Calculated properties

crystal, case, method, shortest O-Mo distance [Å], Bader charge of the O solute [e], Voronoi volume of the O solute [Å³]
O interstitial at the asymmetric Σ27 (1 -4 1)/(-11 -4 5) grain boundary in bcc Mo (θ = 35.4°), "ML-potential energy ranking 8 of 87 (1 = lowest energy), solute loading 0.79 atoms per nm²", DFT-r2SCAN, 2.06, -1.26, 11.8